DFT results

At the TASK level, O vacancy with 2 added H atoms near the amorphous ZrO₂/amorphous SiO₂ interface (distance from interface 1 into the amorphous ZrO₂: 1.2 Å) (remark: one site in one model; the passivant doesn't stay bonded at the defect; the defect moves or rebonds away from this site; a nearby site is lower; a lower state of another sort isn't counted; the same calculation in HSE06 missed its lab check) shows a transition level above valence band of amorphous ZrO2 (+4/+2) of 2.43 eV.
According to HSE06-D3(BJ)//r²SCAN+rVV10, the reaction P(SiH3)3(g) + Cl* → P(SiH3)2* + SiH3Cl(g) (exchange with a surface group; the two bonds swap partners) at a surface Si atom on Cl/Si(001)-(2×1) surface (2.36 nm² supercell) (remark: not checked against measurements; includes a rearrangement after desorption) has a desorption energy of the gaseous product of -0.20 eV.
At the HSE06 (partly with r²SCAN force constants) + T-matrix and Boltzmann transport level, Ta on C's site in 4H-SiC (P63mc) (4H polytype, quasi-cubic (k) C site, charge +2, 1 unpaired electron, Ta relaxed off the site, no free-carrier scattering, 1e20 defects/cm³, averaged over directions) (remark: the same calculation in r2SCAN missed its lab check on dopants that give free carriers; the defect's scattering is probably a little low; leaves out scattering by the defect's spin or reorientation; from a small supercell, whose images affect the defect strongly) shows a lattice thermal conductivity at 200 K of 135 W/(m K), a lattice thermal conductivity at 400 K of 80.5 W/(m K) and a lattice thermal conductivity at 600 K of 62.4 W/(m K).
According to spin-polarized r²SCAN+rVV10 on geometries relaxed without spin, an MFM capacitor at V = 0 (film: Pca21 Hf₀.₅Zr₀.₅O₂ (001), both electrodes: Mo (110)) (8 cation planes thick, ordered alloy, bcc Mo strained to fit the film, abrupt single-domain model, polarization counted from cubic fluorite, with V in place of all the outermost cations and 1/2 O added for each outermost cation at its top interface, polarized toward the top interface) (remark: the same calculation in HSE06 missed its lab check; sensitive to spin) has an electron barrier (interface that the polarization points away from) of 1.69 eV, an electron barrier (interface that the polarization points toward) of 2.74 eV, a hole barrier (interface that the polarization points away from) of 2.93 eV and a hole barrier (interface that the polarization points toward) of 1.89 eV.
At the ωB97M-V//ωB97X-D3(BJ) level, gaseous Y(NMe2)(OH) (name: (dimethylamido)(hydroxo)yttrium) (remark: not checked against measurements) shows an adiabatic ionization energy of 5.28 eV.
At the r²SCAN+rVV10 with PBEsol's Born charges and ε∞ level, a (100)-oriented anatase TiO₂/SiO₂ superlattice (3 and 1 cation planes in turn, stress-free, space group Pmma, the ideal anatase cell's axes, single domain at 0 K and fixed strain) (remark: this method missed its lab check) shows a mean static permittivity of 31.3, a static permittivity normal to the layers of 30.6, a static permittivity along a of 30.6, a static permittivity along b of 43.1 and a static permittivity along c of 20.1.
According to HSE06 hybrid DFT, P on Si's site next to Sn on Si's site in α-quartz SiO2 (P3221) (net spin 0 μB at charge +1 and 1 μB at charge 0) (remark: other motions may carry the capture; one vibration describes it poorly; such barriers missed their lab check, and real ones can be far lower) has a Marcus capture barrier (electron capture at charge +1) of 0.14 eV.
At the harmonic transition-state theory on RPBE//rev-vdW-DF2 level, the formation of SiH₂I* and I* from SiH₂I₂* on the Co/Si-terminated CoSi(100) slab with CO preadsorbed at a surface density of 3.4 nm⁻² (surface cell area 1.17 nm²) shows a log10 of the backward rate constant in s⁻¹ (300 °C, per site at unit coverages) of 3.8 and a log10 of the reaction probability per collision from the gas (300 °C, if the layer doesn't block it) of -0.1.
At the LAK with a full core hole on r²SCAN geometries level, an O atom (neighbours Ga at 1.96 Å (which has 5 O), Zn at 1.97 Å (4 O), Zn at 2.04 Å (5 O), In at 2.32 Å (6 O)) in amorphous oxide with a metal composition of In:Ga:Zn = 3:2:1 (no defects, quench #3, broadening = 1 eV, energy calibrated to expt. ZnO peak) (remark: not checked against measurements; a learned potential made the glass) shows a peak cross-section of the O K-edge absorption (1st of 3 peaks) of 0.85 Mb, a peak cross-section of the O K-edge absorption (2nd of 3 peaks) of 0.92 Mb and a peak cross-section of the O K-edge absorption (3rd of 3 peaks) of 0.39 Mb.
According to HSE06 hybrid DFT, the Si_Al–Si_Al complex in theta-alumina (charge -1, spin 1/2, on the Al site with 4 O at a mean 1.77 Å and the Al site with 6 O at a mean 1.93 Å, about Cs symmetry, nucleus: O with 4 Al at 1.82 to 2.00 Å, 3.71 Å from the atom with the most spin, mean of 2 alike) (remark: this charge is never the stable one) has a principal ¹⁷O hyperfine value (smallest in size) of -28.8 MHz, a principal ¹⁷O hyperfine value (middle in size) of -29.0 MHz, a principal ¹⁷O hyperfine value (largest in size) of -38.8 MHz and a core-polarization part of the isotropic ¹⁷O hyperfine coupling of 1.96 MHz.
According to r2SCAN meta-GGA, an O atom (bonded to 3 In and 1 Zn; 3.25 Å from the defect) at interstitial H (charge +1; as a hydroxyl; nearest metals Zn at 2.4 Å, Zn at 2.5 Å, In at 2.6 Å, Zn at 2.6 Å and Zn at 3.0 Å) in amorphous In-Zn oxide (In:Zn = 2:1) (remark: such values missed their lab check; a learned potential made the glass) has a quadrupole coupling C_Q of ¹⁷O of 1.58 MHz and a field-gradient asymmetry η of 0.35.
According to ωB97M-V/SMD//B3LYP-D4, the eighth transition state in the aqueous cleavage of the Si-N bond of Si(NH2)2F-N(SiH3)2 (a cluster model of silicon nitride) by water (helped by NH3) (3 further explicit waters, etchant at 1 mol/L, associative path; at this point: Si-N breaks) has a Si-N Wiberg bond order (bond to the leaving group) of 0.17, an intrinsic atomic orbital charge on the central Si of 1.82 e and an intrinsic atomic orbital charge on the leaving N of -1.12 e.